crystal, system, theory, remark, thermodynamic threshold (T = 0 K) [eV]
gas-phase dissociative ionization e⁻ + AlH(OiPr) → Al(OiPr)⁺ + H + 2 e⁻, -, PBE0-D3(BJ)//ωB97X-D3(BJ), not checked against measurements, 9.95
gas-phase dissociative electron attachment e⁻ + SnH2(NMe2)2 → SnH2(NMe2) + NMe2⁻, -, r2SCAN-D4//ωB97X-D3(BJ), not checked against measurements, 1.69
gas-phase dissociative attachment (e + WF3(OH) → OH⁻ + WF3), -, PBE0-D3(BJ)//ωB97X-D3(BJ), not checked against measurements; a ground state's spin is unsure, 2.79
gas-phase dissociative electron attachment e⁻ + GeMe2 → GeMe⁻ + CH3, -, PBE0-D3(BJ)//ωB97X-D3(BJ), not checked against measurements; a structure keeps a stray imaginary mode, 1.82
gas-phase ion-pair formation e⁻ + SiMe3(OEt) → SiMe2(OEt)⁺ + CH3⁻ + e⁻, -, r2SCAN-D4//ωB97X-D3(BJ), not checked against measurements, 9.77
the gas-phase dissociative electron attachment e⁻ + SiH3 → SiH2 + H⁻, -, CCSD(T)//ωB97X-D3(BJ), not checked against measurements, 2.21
fragmentation of an isolated ZrCl4(AsH3) molecule into ZrCl4⁻ and AsH3 upon electron attachment, -, r2SCAN-D4//ωB97X-D3(BJ), not checked against measurements, -1.26
dissociative attachment process e + C2F3Br → F + CFBrCF⁻ in the gas phase, parent molecule: bromotrifluoroethylene, B2GP-PLYP-D3(BJ)//ωB97X-D3(BJ), not checked against measurements, 2.78